At the HISS level, Ru4VZr3 (space group Im-3m, cubic) shows a theoretical band gap of 0.00 eV. At the r2SCAN+rVV10+SOC level, AsSb3Se3Te3 (space group Pm, monoclinic) shows a theoretical band gap of 0.16 eV. According to HSE, HgIn2Te3Se (space group Cm) has a theoretical band gap of 1.18 eV. At the HSE level, CSnTi3 (space group Pm-3m, cubic) shows a theoretical band gap of 0.00 eV. According to GGA-PBEsol, spinel magnesium gallium oxide (space group Fd-3m, cubic) has a theoretical band gap of 3.26 eV. According to HISS, Ga2Na2O2SSe (space group Pm, monoclinic) (-2% biaxial strain in the (001) plane) has a theoretical band gap of 4.01 eV. According to GW (G0W0 from r2SCAN), GeMn2S4 (space group I-42m, tetragonal) (on the lattice of Mn2GeSe4) has a theoretical band gap of 3.18 eV. According to HSE, ordered CdSe0.5S0.5 (space group P-4m2, tetragonal) (1 + 1 superlattice) has a theoretical band gap of 1.76 eV. At the r²SCAN level, Hf4InN2Sn (space group P-6m2, hexagonal) shows a theoretical band gap of 0.00 eV. According to RS-DDH, AlInMgSe4 (space group I-4, tetragonal) has a theoretical band gap of 3.11 eV. At the HSE level, ordered AlP0.25As0.75 (space group I-42m, tetragonal) shows a theoretical band gap of 2.03 eV. At the HSEsol level, Ge7Si3 (space group R3m) (+2.4% biaxial strain in the (11-20) plane, other dimensions held) shows a theoretical band gap of 0.75 eV. At the DFT-LDA level, ordered Sn0.125Si0.875 (space group I-42m, tetragonal) shows a theoretical band gap of 0.35 eV. At the r2SCAN-L level, ordered In0.25Ga0.5Al0.25Sb0.75As0.25 (space group Amm2, orthorhombic) shows a theoretical band gap of 0.18 eV. At the PBEsol+D3(BJ) level, cadmium(II) oxide (CdO) (space group R3m, rhombohedral) (-1% uniaxial strain along [0001]) shows a theoretical band gap of 0.00 eV. In experiments on unstrained CdO (phase not stated), the optical gap is 2.1 eV (table mostly from optical gaps). According to DFT-LDA, NbZn2Zr3 (space group P4/mmm, tetragonal) has a theoretical band gap of 0.00 eV. According to PBE0-1/3+SOC, In3GaAl3As7 (space group R3m) (on the lattice of In3GaAl3Sb7) has a theoretical band gap of 0.48 eV. At the r²SCAN level, RbNaS (space group P4/nmm) (+1% uniaxial strain along [001]) shows a theoretical band gap of 2.94 eV. At the SCAN level, Si6TaTiZr (space group P2, monoclinic) shows a theoretical band gap of 0.00 eV. According to DFT-LDA, Hf2S2Se4V (space group P3m1, trigonal) has a theoretical band gap of 0.00 eV. According to optB88-vdW, 1T-niobium(IV) telluride (space group P-3m1, trigonal) (at 1 GPa) has a theoretical band gap of 0.00 eV. Experimentally, NbTe2 (C2/m) at ambient pressure has a band gap of 0 eV (a metal, no gap). According to GW (G0W0 from HSE06), As5Ga6Sb (space group P-4m2, tetragonal) has a theoretical band gap of 1.37 eV. According to HSE06+D3, AtCl3 (space group Cmc2_1, orthorhombic) (remark: doubtful: it relaxed to a cell whose proportions differ from the given one's by over 8%) has a theoretical band gap of 2.50 eV. At the revTPSS level, Al3Cu3Pt2 (space group P-62m, hexagonal) shows a theoretical band gap of 0.00 eV.